Si2Sn [No. 139], (110) face, thickness t = 11.8 Å
functional: SCAN
vacuum work function: 4.22 eV

CoGeNiSi3, (11-20) film, thickness ~8 Å, Ir replacing the outermost Co atoms
functional: r²SCAN
vacuum work function: 5.03 eV

TaNbN2, (010) film, about 12 Å thick (on the ordered crystal's own axes), with P for the outermost N
functional: GGA-PBE
vacuum work function: 4.90 eV

CoFe [No. 221], (110) face, thickness t = 3.9 Å
functional: GGA-PBEsol
remark: doubtful: the cells may differ in a second way, such as a distortion that only some of them made, so their differences needn't come from the stated change
vacuum work function: 4.98 eV

GeSe2 [P-3m1], sheet, 2 layers
functional: PBE+D3(BJ)
vacuum work function: 5.52 eV

PdNiGeSi, (010) film, about 12 Å thick (on the ordered crystal's own axes), with V for the outermost Ge
functional: GGA-PBE
vacuum work function: 3.81 eV

C3Ta2Ti [No. 71], (001) face, thickness t = 4.7 Å
functional: GGA-PBEsol
vacuum work function: 3.95 eV

NiAl, (110) film, about 10 Å thick
functional: GGA-PBE
vacuum work function: 4.76 eV

As2Se3, point defect I_Se (site 1 of 3) in a sheet, 16.7% I doping
functional: GGA-PBE
remark: doubtful
vacuum work function: 4.36 eV

GaIn2S3Se [No. 156], sheet, N = 2 layers
functional: r2SCAN+rVV10
remark: doubtful
vacuum work function: 3.83 eV

Ba2N [No. 166], (10-11) face, thickness t = 6.7 Å
functional: GGA-PBEsol
vacuum work function: 2.17 eV

CN4Zr5 [No. 12], (100) face, thickness t = 18.7 Å
functional: r²SCAN
vacuum work function: 3.69 eV